With r2SCAN+rVV10, we obtain for SrRhB (P4/nmm) a monolayer strain on release from the crystal of -0.5 %, a bulk interlayer spacing of 8.78 Å and a d_min (interlayer, atom to atom) of 4.59 Å.

With DFT-r2SCAN, we obtain for the (001) surface of BaCu6As2 (P4/mmm) (ending in half a plane of Ba over As) an E_vac − EF of 1.4 eV.

Calculations on the CrB-type ZrSi(111) surface (top layer Si, then Zr) with DFT-r2SCAN yield an outward shift δz of outer Si atoms with respect to mid-slab of 0.07 Å.

Calculations on H_i in BiSiTe3 (P-31m) with r2SCAN+rVV10 with HSE06 band edges yield a charge-state transition level (1+/1-) referenced to the VBM of 0.38 eV and a charge-state transition level (1+/1-) under the CBM of 0.80 eV.

With DFT-r2SCAN, we obtain for the CaAg2IrF8(001) surface (P2/m) (top layer half a plane of Ag, then F) a sphere-integrated magnetic moment of the topmost iridium atoms of 0.47 Bohr magnetons.

Calculations on Sr_Ba in Ba3SrO4 (Cmmm) (defect at 4f (0.25, 0.25, 0.5), synthesis conditions under which it forms most readily) with r2SCAN with HSE06 band edges (remark: Its formation energy is below zero at every Fermi level, so either the crystal takes up this defect in bulk, or a competing phase that would limit it isn't listed) yield a defect formation energy with EF halfway between the VBM and CBM of -0.15 eV.

Calculations on Sb_i in InAlSb2 (I-42d) with r2SCAN+rVV10 with HSE06 band edges (remark: further charges may be stable) yield a zero-phonon line energy E_ZPL for capture of a hole by the defect with charge -1 of 0.83 eV, a lattice reorganization energy λ (h⁺ capture, initial q = -1) of 0.12 eV, a mean phonon energy Eph for capture of a hole by the -1 charge state of 21 meV, a Huang–Rhys factor (lower bound) for hole capture in the -1 charge state of 5.9, a classical activation energy for non-radiative capture of a hole by the defect with charge -1 of 0.99 eV and a luminescence band maximum for radiative capture of a hole by the defect with charge -1 of 0.70 eV.

Calculations on a nearest-neighbor Mn_Ga–Sn_Ga pair in alpha-GaN with DFT-r2SCAN yield a charge-state transition level (2+/1+) referenced to the VBM of 0.36 eV and a charge-state transition level (1+/0) referenced to the VBM of 1.03 eV.

Calculations on the C13H14Cl2N2Zn(10-1) surface (P21/m) (top layer 2 H, then 2 H (out of C3H4Cl), Cl, 2 C, C3H2Cl (out of C3H4Cl), ZnC2H2, C2H, H, 2 C and C2N2H4, from the bulk band edges) with DFT-HSE06 yield an ionization energy of 7.6 eV.

With PBE0, we obtain for a nearest-neighbor Mg_B–V_B pair in hexagonal BN (remark: Mg_B–v_B(+1) can rearrange into a lower defect; Mg_B–v_B(0) can rearrange into a lower defect; Mg_B–v_B(0) has rearranged away from the named sites; Mg_B–v_B can rearrange into a lower defect) a charge-state transition level (1+/0) referenced to the VBM of 1.25 eV.

With DFT-r2SCAN, we obtain for electron self-trapping in YAgSe2 (P212121) (remark: no self-trapped carrier was found) a self-trapping energy EST of 0.00 eV.

With DFT-r2SCAN, we obtain for the (110) surface of RbK2PdF5 (P4/mbm) (ending in half a plane of Rb2F2 over K) a filled surface-state position with respect to the VB maximum of 0.27 eV, an onset of empty surface states below the bulk CB edge of 0.12 eV and a direction-averaged surface stress (tensile positive) of 0.2 N/m.

With DFT-r2SCAN, we obtain for V_Zn^{×} in ZnAl2GeN4 (I-42m) (Zn-rich limit) a formation energy before geometry optimization of 5.80 eV and a total magnetic moment change ΔM of 2 Bohr magnetons.

With r2SCAN+U, we obtain for MgFe2O4 (Fd-3m) a distance between the nearest magnesium and oxygen atoms of 1.98 Å and a distance between the nearest iron and oxygen atoms of 2.04 Å.

Calculations on N_S in KDyS2 (R-3m) with r2SCAN+rVV10 with HSE06 band edges yield a number of unpaired electrons per defect of charge +2 of 1, a number of unpaired electrons per defect of charge +1 of 0.00, a number of unpaired electrons per defect of charge 0 of 1 and a number of unpaired electrons per defect of charge -1 of 0.00.

With DFT-r2SCAN, we obtain for a nearest-neighbor O_As–Se_As pair in ZB GaAs a complex binding energy for O_As^{•} + Se_As^{•} → (O_As-Se_As)^{••} (positive if bound) of -0.15 eV.